First-principles data

When Ge$_2$InNa$_5$ in P2$_1$/m, #11 is calculated with PBE+D3 (remark: doubtful: the average over energy may be far from the value at the Fermi level itself, and can even change the other way), the density of electronic states g(E) within roughly 0.4 eV on either side of the Fermi level is 0.169 states/eV per atom.
When Al$_4$Cu$_3$Ti$_7$ in P4mm, #99 ((001) in-plane biaxial strain of -3%) is calculated with EAM (force field), the strain energy E$_s$ is 6.225 meV/atom and the average in-plane normal stress (+ tensile, − compressive) is -2.319 GPa.
When Ca$_6$MgTl in R$\bar{3}$m, #166 (ε$_{biax}$ = +3% in the (0001) plane, all other strains zero) is calculated with rev-vdW-DF2, the density of electronic states g(E) within roughly 0.2 eV on either side of the Fermi level is 0.828 states/eV per atom.
When cubic tantalum carbide is calculated with PBE (remark: without LO-TO splitting), the highest Γ-point phonon frequency is 549 1/cm.
When CoMnNi$_3$Pt$_3$ in P$\bar{4}$m2, #115 is calculated with SevenNet-l3i5 (machine-learned potential), the heat of formation is -0.19 eV per atom.
When InNaO in P4/mmm, #123 is calculated with PBE, the density of electronic states g(E) within roughly 0.2 eV on either side of the Fermi level is 0.222 states/eV per atom and the Fermi velocity averaged over the Fermi surface is 5.271 10⁵ m/s.
We ran PBEsol+D3 on calcium sulfate in F$\bar{4}$3m, #216 (pressurized to 3 GPa) (remark: doubtful) and found that its hole eff. mass (directional harmonic avg.) is 3.548 m_0.
We ran PBE on TiV2NbO8 in Cmm2 (+1.5% shear strain between [001] and [100]) and found that its avg. NN distance r$_{NN}$ is 1.920 Å, its d$_{min}$(Ti–first shell) is 1.924 Å and its maximum first-shell Ti–neighbour separation r$_{max}$ is 2.063 Å.